Computed values

Pt2Al3 in P-3m1, substrate-free layer, 2.99 nm thick, parallel to the (10-10) plane, thickness 25 atomic layers, two Al-terminated surfaces, T = 300 K, I ∥ [1-210], resolved by atomic-sphere weights | DFT-r2SCAN | fraction of the ballistic conductance carried by surface states (more than 75% of their weight within 5 Å of the surface): 0.0 %